In the lab, CuCl (F-43m) shows a formation enthalpy of -34.3 kcal/mol, or -0.744 eV/atom (291 K). Calculations on zinc-blende copper monochloride [F-43m, No. 216] (initial structure: zinc blende) with PET-MAD-S 1.6 (machine-learned potential) yield a formation energy of -0.55 eV per atom.
With LDA, we obtain for Ag2KInF6 [Fm-3m] (remark: doubtful: it includes the strain energy of another functional's geometry) a formation energy of -1.94 eV per atom.
With r2SCAN, we obtain for Ag3Au2InSn2 [Pm, No. 6] a formation energy of -0.04 eV per atom.
Calculations on MgCoO2 [R-3m] with LAK (remark: doubtful: it includes the strain energy of another functional's geometry) yield a formation energy of -2.17 eV per atom.
Calculations on Co2Pd [P-3m1] with SevenNet-l3i5 (machine-learned potential) yield a formation energy of 0.04 eV per atom.
With LDA, we obtain for Sn5C3Ge2 [R3m, No. 160] a formation energy of 0.45 eV per atom.
With PBE, we obtain for FeNiAl5 [Amm2, No. 38] a formation energy of -0.38 eV per atom.
With r2SCAN, we obtain for Ba3HfSn2O9 [P4/mmm] a formation energy of -2.92 eV per atom.
With PET-OMat-S (machine-learned potential), we obtain for TiW [R-3m, No. 166] a formation energy of 0.27 eV per atom.
With PBEsol, we obtain for Ga5P3AsSb [Cm, No. 8] (remark: doubtful: it relaxed to a cell whose proportions differ from the given one's by over 8%) a formation energy of -0.28 eV per atom.
Calculations on TiSiC2 [P-6m2] with r2SCAN+rVV10 yield a formation energy of 0.18 eV per atom.
With LAK, we obtain for Ta3TiC4 [C2/m, No. 12] (remark: doubtful: it includes the strain energy of another functional's geometry) a formation energy of -0.79 eV per atom.
Calculations on Te3MoO12 [Im-3m] with PBE (remark: doubtful: it includes the strain energy of another functional's geometry) yield a formation energy of -0.97 eV per atom.
Calculations on LuAg2 [I4/mmm, No. 139] with PET-OMat-S (machine-learned potential) yield a formation energy of -0.35 eV per atom.
Calculations on CuBi [R-3m, No. 166] with r2SCAN yield a formation energy of 0.29 eV per atom.
With PET-MAD-S 1.6 (machine-learned potential), we obtain for an atomically thin sheet of Ti2W2MoS10 a formation energy of -1.09 eV per atom.